BaVF4 (No. 36); r2SCAN+U, at 0 K, by one route; spontaneous polarisation 9.1 μC/cm²